With r2SCAN meta-GGA, we obtain for Zn2Rh3Sr (space group P6/mmm) a density of states within about 0.2 eV of the Fermi level of 0.975 states/eV per atom, a Drude plasma energy (mean over directions) of 3.606 eV, a Drude plasma energy (in the basal plane) of 3.462 eV, a Drude plasma energy (along c) of 3.877 eV, a resistivity times mean free path, ρλ (mean over directions) of 15.15 10⁻¹⁶ Ω m² and a resistivity times mean free path, ρλ (in the basal plane) of 15.61 10⁻¹⁶ Ω m².
With r²SCAN+D3(BJ)-ATM+SOC, we obtain for ZrIrCu (space group Cmcm) (at 15 GPa) a density of states within about 0.2 eV of the Fermi level of 0.517 states/eV per atom.
Calculations on VZrS3Se (space group Cm) with r²SCAN+D3(BJ) yield a density of states within about 0.2 eV of the Fermi level of 0.321 states/eV per atom, a spin polarisation near the Fermi level of 85.52 % and a largest spin moment on one atom of 1.228 μB.
With r2SCAN meta-GGA, we obtain for Ga3InBa (space group I-4m2) ((001)-plane biaxial strain: +2%) a density of states within about 0.2 eV of the Fermi level of 0.258 states/eV per atom, an energy relative to the unstrained cell of 4.681 meV/atom and a mean in-plane stress, positive in tension of 1.458 GPa.
With DFT (PBEsol), we obtain for AlRhMg (space group P-62m) a density of states within about 0.2 eV of the Fermi level of 0.362 states/eV per atom.
With DFT (PBEsol), we obtain for TaNiIr2 (space group I-4m2) a density of states within about 0.2 eV of the Fermi level of 1.190 states/eV per atom, a mean Fermi velocity of 2.028 10⁵ m/s, a shear modulus (Hill average) of 134.1 GPa, a Young's modulus (Hill average) of 351.3 GPa, an elastic constant C11 of 430.4 GPa and an elastic constant C12 of 263.4 GPa.
Calculations on CdNbCl4 (space group C2/m) with LAK yield a density of states within about 0.2 eV of the Fermi level of 0.216 states/eV per atom.
With HSE06 hybrid DFT, we obtain for Ga5N4As (space group Imm2) (at the lattice parameters of Al5N4As) a density of states within about 0.2 eV of the Fermi level of 0.074 states/eV per atom.
Calculations on Ru2O3 (space group R-3c) with r²SCAN+D3(BJ)-ATM yield a density of states within about 0.2 eV of the Fermi level of 0.426 states/eV per atom.
Calculations on Cu5Si (space group P-62m) (-1% uniaxial strain along [11-20]) with HSE06 hybrid DFT yield a density of states within about 0.2 eV of the Fermi level of 0.244 states/eV per atom, an energy relative to the unstrained cell of 0.484 meV/atom and a uniaxial stress, positive in tension of -0.434 GPa.
Calculations on Sr2Pd (space group I4/mcm) with HSE06 hybrid DFT yield a density of states within about 0.2 eV of the Fermi level of 0.376 states/eV per atom.
Calculations on ReW2TaP4 (space group P-6m2) with WC yield a density of states within about 0.2 eV of the Fermi level of 0.469 states/eV per atom.
With SOGGA, we obtain for In2Pt6N (space group Fm-3m) a density of states within about 0.2 eV of the Fermi level of 0.648 states/eV per atom.
Calculations on Al5PtWTi (space group Pmm2) with AM05 yield a density of states within about 0.2 eV of the Fermi level of 0.555 states/eV per atom.
With revTPSS, we obtain for GaPdMg5 (space group P4/mmm) a density of states within about 0.2 eV of the Fermi level of 0.323 states/eV per atom.
With r²SCAN+SOC, we obtain for BiTiS2 (space group P-6m2) ([11-20], [0001] shear strain component = +5.4%) a density of states within about 0.2 eV of the Fermi level of 0.303 states/eV per atom, a largest spin moment on one atom of 0.670 μB and a largest orbital moment on one atom, in size of 0.012 μB.
With MS-PBEl, we obtain for In3CuLa (space group I4mm) a density of states within about 0.2 eV of the Fermi level of 0.321 states/eV per atom.
With HSE06 hybrid DFT, we obtain for CoWZrSi2 (space group I-4m2) a density of states within about 0.2 eV of the Fermi level of 0.329 states/eV per atom, a spin polarisation near the Fermi level of 2.67 % and a largest spin moment on one atom of 2.034 μB.
Calculations on Al7Ru (space group P-1) with r2SCAN meta-GGA yield a density of states within about 0.2 eV of the Fermi level of 0.436 states/eV per atom.
With DFT (PBEsol), we obtain for Ba2NiLi (space group R3m) a density of states within about 0.2 eV of the Fermi level of 1.027 states/eV per atom, a mean Fermi velocity of 2.414 10⁵ m/s, a shear modulus (Hill average) of 6.06 GPa, a Young's modulus (Hill average) of 15.69 GPa, an elastic constant C11 of 26.19 GPa and an elastic constant C12 of 12.22 GPa.
With r2SCAN meta-GGA, we obtain for Al2CuNiPt2 (space group R3m) ([1-100], [11-20] shear strain component = +4.5%) a density of states within about 0.2 eV of the Fermi level of 0.470 states/eV per atom, an energy relative to the unstrained cell of 0.617 meV/atom and a shear stress of 0.248 GPa.
Calculations on Cu2Sb (space group Fm-3m) with HSE06 hybrid DFT yield a density of states within about 0.2 eV of the Fermi level of 0.299 states/eV per atom and a mean Fermi velocity of 11.41 10⁵ m/s.
Calculations on GaCa2Sr (space group P4/mmm) with OFR2 yield a density of states within about 0.2 eV of the Fermi level of 0.878 states/eV per atom.
With r2SCAN meta-GGA, we obtain for 1T-TiSe2 (space group P-3m1) (-1.2% uniaxial strain along [1-100]) a density of states within about 0.2 eV of the Fermi level of 0.237 states/eV per atom and a mean Fermi velocity of 3.467 10⁵ m/s.
Calculations on Hf2CS MAX phase with DFT-LDA yield a density of states within about 0.2 eV of the Fermi level of 0.176 states/eV per atom.
With r2SCAN meta-GGA, we obtain for MoNb5 (space group Cmmm) (-3.6% uniaxial deformation along [010]) a density of states within about 0.2 eV of the Fermi level of 1.155 states/eV per atom, an energy relative to the unstrained cell of 1.702 meV/atom and a uniaxial stress, positive in tension of -1.920 GPa.
Calculations on MoSrF6 (space group C2/m) ((100)-plane biaxial strain: +1.5%) with DFT (PBEsol) yield a density of states within about 0.2 eV of the Fermi level of 0.853 states/eV per atom, a spin polarisation near the Fermi level of 100 %, a largest spin moment on one atom of 1.643 μB, an energy relative to the unstrained cell of 1.840 meV/atom and a mean in-plane stress, positive in tension of 1.422 GPa.
Calculations on Pt3Ru (space group I4/mmm) with DFT-LDA yield a density of states within about 0.2 eV of the Fermi level of 1.290 states/eV per atom and a mean Fermi velocity of 3.749 10⁵ m/s.
Calculations on MoP2 (space group C2/m) ((001)-plane biaxial strain: -3%) with HISS (remark: doubtful: the average over energy may be far from the value at the Fermi level itself, and can even change the other way) yield a density of states within about 0.2 eV of the Fermi level of 0.112 states/eV per atom.
Calculations on La2CoRh2Ni (space group C2/m) (-0.8% uniaxial strain along [010]) with DFT (PBEsol) yield a density of states within about 0.2 eV of the Fermi level of 0.771 states/eV per atom, an energy relative to the unstrained cell of 0.420 meV/atom and a uniaxial stress, positive in tension of -1.087 GPa.
With MS-PBEl, we obtain for PtIrLa (space group Imma) a density of states within about 0.2 eV of the Fermi level of 0.642 states/eV per atom.
Calculations on Al3Cu2Ir (space group P-3m1) with r2SCAN meta-GGA yield a density of states within about 0.2 eV of the Fermi level of 0.253 states/eV per atom, a Drude plasma energy (mean over directions) of 6.023 eV, a Drude plasma energy (in the basal plane) of 6.324 eV, a Drude plasma energy (along c) of 5.370 eV, a resistivity times mean free path, ρλ (mean over directions) of 11.78 10⁻¹⁶ Ω m² and a resistivity times mean free path, ρλ (in the basal plane) of 10.76 10⁻¹⁶ Ω m².